First-principles data

DFT-PBE gives Cs2KRbS6 (Cm) an alloy formation enthalpy from the Cmc21 parent compounds CsRbS$_3$ and CsKS$_3$ of 0.850 meV atom⁻¹.